r²SCAN + spin-orbit coupling predicts that electrons in InSb3S6 (space group P21/m) has a maximum power factor per unit relaxation time (PF/τ) for Seebeck magnitudes ≥ 100 μV/K at 600 K of 14 ×10¹⁰ W/(m K² s) and a maximum power factor per unit relaxation time (PF/τ) for Seebeck magnitudes ≥ 100 μV/K at 900 K of 23 ×10¹⁰ W/(m K² s).